First-principles data

| Crystal | System | Theory | Remark | Result |
|---|---|---|---|---|
| low-cristobalite SiO2 (101) facet terminated by single silanols at 4.9/nm² | O atom (in Cl2HHfO2; bonded to H, O and Hf) of the adsorbed product of the step O-HfCl3* + H2O2 → O-HfCl2(OOH)* + HCl (earlier: HfCl4 binds at O-H and loses Cl as HCl), surface coverage 0.61 nm⁻² | r2SCAN on r2SCAN+rVV10 geometries | the product may have lower forms | O Bader charge (ground state) -0.70 e |
| clean cobalt (0001) surface | MoO2Cl2 adsorbed on a full inhibitor layer of acetylacetone (enol) (bound by Hacac → C5H7O2* + ½ H2; 2.7 per nm²), 1.47 nm² slab cell, gas phase at 10 Pa | transition-state theory on rev-vdW-DF2//r2SCAN+rVV10 | not checked against measurements; the adsorbed precursor is ionized, so this holds only at about one per cell; with estimated vibrations | log₁₀ of the equilibrium fractional surface coverage of the undissociated molecule at 400 °C, reactions excluded -10.1 |
| Σ17 (530)[001] symmetric tilt grain boundary in C11b MoSi2 | - | RPBE | not checked against measurements | work of separation 2.76 J/m² |
| free pair of neutral potassium and tungsten atoms | spin treatment: unrestricted, state: lowest found | scalar-relativistic r2SCAN | - | mean-square total spin ⟨S²⟩ at a distance of 2.2 Å 8.83; mean-square total spin ⟨S²⟩ at a distance of 2.4 Å 8.84; mean-square total spin ⟨S²⟩ at a distance of 2.6 Å 8.84; mean-square total spin ⟨S²⟩ at a distance of 2.8 Å 8.86 |
| reduced-density amorphous InGaZnO4 (ρ = 5.53 g cm⁻³) | In atom (bonded to 4 O; to 5 O without the defect; 2.58 Å from the defect) at an O vacancy (charge 0; the missing O was bonded to 2 In and 1 Ga; nearest metals Ga at 1.2 Å, In at 1.8 Å, In at 2.6 Å, Ga at 3.3 Å and Zn at 3.6 Å) | DFT-r2SCAN | such values missed their lab check, which had only other elements; a learned potential made the glass; the sign means little, as η is near 1 | ¹¹⁵In quadrupole coupling C_Q (eQV_zz/h) -154 MHz; asymmetry parameter η of the electric field gradient tensor 1 |
| a-SiCN:H with 39 at.% H (modeled as Si36N22C28H54) | reaction Si-H + HCl → Si-Cl + H2 of one molecule with one Si-H bond, single site chosen for low TS energy, bond length: 1.49 Å, attacked Si coordination: 1 H + 1 N + 2 C, leaving H coordination: 1 Si | r2SCAN+rVV10 | the glass is a bond-switching model | zero-point correction ΔE_ZPE for the intact molecule adjacent to the bond before reaction (vs. isolated molecule and pristine glass) 0.04 eV; zero-point energy (ZPE) contribution to the transition state energy, referenced to the isolated molecule and the empty glass 0.00 eV; zero-point vibrational energy correction to ΔE_rxn (from the separated molecule and glass, by-product taken out to the gas phase) -0.10 eV |
| the gas-phase dissociative ionization e⁻ + Ti(SiCl3)Cl3 → Ti(SiCl3)Cl2⁺ + Cl + 2 e⁻ | - | r2SCAN-D4//ωB97X-D3(BJ) | not checked against measurements; a ground state's spin is unsure | thermodynamic threshold energy at 0 K 11.65 eV |
| clean tungsten (110) surface | (diisopropylamino)silane adsorbed on a full inhibitor layer of (dimethylamino)trimethylsilane (bound by SiMe3(NMe2) → SiC5H14N* + ½ H2; 2.0 per nm²), 1.48 nm² slab cell, gas phase at 10 Pa | transition-state theory on rev-vdW-DF2//r2SCAN+rVV10 | not checked against measurements; the inhibitors move aside, over an unknown barrier; with estimated vibrations | log₁₀ of the equilibrium fractional surface coverage of the undissociated molecule at 250 °C, reactions excluded -5.8 |